Simulation summary

P4 Pd4 Zr3 in Immm, neutral interstitial phosphorus (P(i)), 33-atom cell, chemical potentials of the pure elements by HSE06 (remark: doubtful: it includes the strain energy of another functional's geometry) -> E_f 1.30 eV
As1 Ni1 Sc2 in Amm2, (010) surface plane, 3.7 Å thick film by LDA -> electron work function 3.52 eV
Ag5 Au7 in C2/m by vdW-DF2 -> electronic DOS in a window of about ±0.4 eV centered on the Fermi energy 0.263 states/eV per atom
ordered LaP0.25Sb0.75 in Cmmm by SevenNet-l3i5 (machine-learned potential) -> GH 28.19 GPa, Young's modulus (Voigt–Reuss–Hill average) 72.52 GPa, highest Γ-point phonon frequency of the simulation cell 186.6 cm⁻¹, Poisson's ratio (Voigt–Reuss–Hill average) 0.286, longitudinal sound velocity vl (polycrystalline) 3.976 km s⁻¹, isotropic aggregate VS 2.175 km s⁻¹
Cs2 Ni1 Rh2 S4 in Fmmm by r²SCAN (remark: doubtful) -> ΔHf -0.87 eV/atom
Ga2 La1 Ni2 Sc1 in P-3m1, (11-20) surface plane, 8.5 Å thick film by r²SCAN -> average nearest-neighbor distance 2.553 angstrom, film thickness (nucleus to nucleus) 6.491 angstrom, shortest interatomic contact 2.357 angstrom
Fe2 Ga1 Ti1 in Fm-3m, neutral antisite gallium on the titanium sublattice (GaTi), 32-atom simulation cell by r²SCAN (remark: doubtful) -> mean radial shift ⟨Δr⟩ of the defect's first neighbours (negative if inward) -0.071 angstrom, max. displacement of host atoms 0.071 angstrom
Hf1 Nb2 O8 Ti1 in Pm, fluorine substitutional on oxygen (FO) (site 1 of 8), 1/16 substitution by PBEsol -> electronic DOS in a window of about ±0.4 eV centered on the Fermi energy 0.316 states/eV per atom